Calculated properties

## molybdenite (MoS2) (P6_3/mmc, no. 194), N_{S}-N_{S} associate, 2H phase, experimental lattice parameters, charge state 0, D_3h symmetry
r²SCAN results
remark: the structure may be metastable in r2SCAN
N-N bond distance at the defect site: 1.522 angstrom
total spin magnetic moment: 0 Bohr magnetons

## wurtzite AlN (P63mc), interstitial N, charge -1, Cs symmetry
PBEsol at r2SCAN's lattice results
N-N bond distance at the defect site: 1.498 angstrom